{"compound": "monoclinic BaGeAs2O8", "space_group": "C2/m, monoclinic", "method": "HSE06 hybrid DFT", "computed band gap [eV]": 5.05}
{"compound": "tetragonal GaInCu2Se4", "space_group": "I-4, tetragonal", "method": "HSE06 hybrid DFT", "computed band gap [eV]": 1.08}
{"compound": "trigonal RhAg2O2F", "space_group": "P-3m1, trigonal", "method": "SOGGA11", "computed band gap [eV]": 0.00}
{"compound": "LaY3Ag2", "space_group": "P4/mmm", "method": "HSE12s", "computed band gap [eV]": 0.00}
{"compound": "trigonal GeSi10C", "space_group": "P3m1, trigonal", "system": "-1% biaxial strain in the (0001) plane", "method": "DFT-LDA", "computed band gap [eV]": 0.00}
{"compound": "ZrMoRu", "space_group": "I4mm", "system": "on the lattice of ZrTaRu", "method": "WC", "computed band gap [eV]": 0.00}
{"compound": "YCuSTe", "space_group": "R-3m", "method": "HSE06 hybrid DFT", "computed band gap [eV]": 1.97}
{"compound": "rhombohedral YSbO3", "space_group": "R3m, rhombohedral", "system": "on the lattice of InSbO3", "method": "HSE06 hybrid DFT", "computed band gap [eV]": 4.60}